Computed values

a bilayer of PtSSe (Se-Pt-S from the bottom) on HfS2 in AbC CbA stacking (sites lettered from the bottom, anions in capitals, strained to a common lattice) was studied in optB86b-vdW (remark: not checked against measurements; sensitive to the choice of valence shells), where its energy referenced to the AbC AcB stacking order equals 73.60 meV per unit cell and its vdW gap d_vdW (atomic plane to atomic plane) equals 3.596 angstrom.
an antiparallel bilayer of MgCl2 on PtSe2 in AbC BaC stacking (sites lettered from the bottom, anions in capitals, strained to a common lattice) was studied in rev-vdW-DF2 (remark: not checked against measurements; sensitive to the choice of valence shells), where its energy referenced to the AbC AcB stacking order equals -1.63 meV per unit cell and its vdW gap d_vdW (atomic plane to atomic plane) equals 3.169 angstrom.
SnSSe on SnSe2 with the S plane at the interface (S-Sn-Se upward), midway between AbC AcB and AbC BaC stacking (sites labeled bottom to top, uppercase for anions and lowercase for cations, strained to the same lattice parameter) was studied in optB86b-vdW (remark: not checked against measurements; sensitive to the choice of valence shells), where its energy referenced to the AbC AcB stacking order equals 20.25 meV per unit cell and its vdW gap d_vdW (atomic plane to atomic plane) equals 3.056 angstrom.
Within HSE06-D3(BJ) on r2SCAN+rVV10 geometries, HfSSe on HfSe2 with the S plane at the interface (S-Hf-Se upward), midway between AbC AcB and AbC BaC stacking (sites labeled bottom to top, uppercase for anions and lowercase for cations, strained to the same lattice parameter) (remark: not checked against measurements; sensitive to the layer spacing, which this method didn't relax) is found to have an energy referenced to the AbC AcB stacking order of 19.58 meV per unit cell.
Within rev-vdW-DF2, a HfSSe/ZrS2 van der Waals bilayer in AbC CbA stacking, upper HfSSe layer with S facing ZrS2, Se facing vacuum and Hf in between (sites labeled bottom to top, uppercase for anions and lowercase for cations, strained to the same lattice parameter) (remark: not checked against measurements; sensitive to the choice of valence shells) is found to have an energy referenced to the AbC AcB stacking order of 60.51 meV per unit cell and a vdW gap d_vdW (atomic plane to atomic plane) of 3.465 angstrom.
Within r2SCAN+rVV10, an antiparallel bilayer of MgBr2 on SnSe2 midway between AbC AcB and AbC BaC stacking (sites lettered from the bottom, anions in capitals, strained to a common lattice) (remark: not checked against measurements) is found to have an energy referenced to the AbC AcB stacking order of 12.46 meV per unit cell, a vdW gap d_vdW (atomic plane to atomic plane) of 3.399 angstrom and a ΔV (top vacuum − bottom vacuum) of 99.9 mV.
Within HSE06-D3(BJ) on r2SCAN+rVV10 geometries, a bilayer of BiTeBr (Te-Bi-Br from the bottom) in AbC CbA stacking (stacking written from the bottom layer up, anion sites capitalized) (remark: not checked against measurements; sensitive to the layer spacing, which this method didn't relax) is found to have an energy referenced to the AbC AcB stacking order of 133.57 meV per unit cell.
a two-layer stack of MgCl2 atop SnS2 in antiparallel AbC CbA order (sites labeled bottom to top, uppercase for anions and lowercase for cations, strained to the same lattice parameter) was studied in rev-vdW-DF2 (remark: not checked against measurements), where its energy referenced to the AbC AcB stacking order equals 53.24 meV per unit cell, its vdW gap d_vdW (atomic plane to atomic plane) equals 3.665 angstrom and its ΔV (top vacuum − bottom vacuum) equals 52.1 mV.
Within r2SCAN+rVV10, HfSSe on SnS2 with the Se plane at the interface (Se-Hf-S upward), midway between AbC AcB and AbC BaC stacking (sites labeled bottom to top, uppercase for anions and lowercase for cations, strained to the same lattice parameter) (remark: not checked against measurements) is found to have an energy referenced to the AbC AcB stacking order of 10.36 meV per unit cell, a vdW gap d_vdW (atomic plane to atomic plane) of 3.238 angstrom and a ΔV (top vacuum − bottom vacuum) of 43.3 mV.
Within RPA@PBEsol on r2SCAN+rVV10 geometries, an antiparallel two-layer stack with HfSe2 below, CdCl2 above and atomic planes ordered AbC BaC from the bottom up (sites labeled bottom to top, uppercase for anions and lowercase for cations, strained to the same lattice parameter) (remark: not checked against measurements; sensitive to the layer spacing, which this method didn't relax) is found to have an energy referenced to the AbC AcB stacking order of 6.03 meV per unit cell.
an antiparallel bilayer of CdI2-type ZnBr2 on SnS2 midway between AbC AcB and AbC BaC stacking (sites labeled bottom to top, uppercase for anions and lowercase for cations, strained to the same lattice parameter) was studied in HSE06-D3(BJ) on r2SCAN+rVV10 geometries (remark: not checked against measurements; sensitive to the layer spacing, which this method didn't relax), where its energy referenced to the AbC AcB stacking order equals 17.42 meV per unit cell.
Within HSE06-D3(BJ) on r2SCAN+rVV10 geometries, a bilayer of SnSSe (Se-Sn-S from the bottom) on ZrS2 in AbC BaC stacking (sites lettered from the bottom, anions in capitals, strained to a common lattice) (remark: not checked against measurements; sensitive to the layer spacing, which this method didn't relax) is found to have an energy referenced to the AbC AcB stacking order of 20.34 meV per unit cell.
Within r2SCAN+rVV10, the ZrSSe/PtSe2 heterobilayer, ZrSSe top layer (S-Zr-Se from below) offset by 5/6 of the cell's long diagonal from AbC CbA stacking (commensurate cell strained to a common lattice, A/B/C lettering from the lowest plane up, upper case for anions, AbC AcB at a shift of 1/3) (remark: not checked against measurements) is found to have an energy referenced to the AbC AcB stacking order of 33.04 meV per unit cell, a vdW gap d_vdW (atomic plane to atomic plane) of 3.396 angstrom and a ΔV (top vacuum − bottom vacuum) of -155.3 mV.
Within rev-vdW-DF2, a bilayer of PtSSe (Se-Pt-S from the bottom) on ZrS2 in AbC BaC stacking (sites lettered from the bottom, anions in capitals, strained to a common lattice) (remark: not checked against measurements; sensitive to the choice of valence shells) is found to have an energy referenced to the AbC AcB stacking order of 19.06 meV per unit cell and a vdW gap d_vdW (atomic plane to atomic plane) of 3.059 angstrom.
an antiparallel bilayer of MgCl2 on PtS2 with its upper layer shifted 7/12 of the cell's long diagonal from AbC CbA stacking (commensurate cell strained to a common lattice, A/B/C lettering from the lowest plane up, upper case for anions, AbC AcB at a shift of 1/3) was studied in r2SCAN+rVV10 (remark: not checked against measurements), where its energy referenced to the AbC AcB stacking order equals 6.37 meV per unit cell, its vdW gap d_vdW (atomic plane to atomic plane) equals 3.191 angstrom and its ΔV (top vacuum − bottom vacuum) equals 134.1 mV.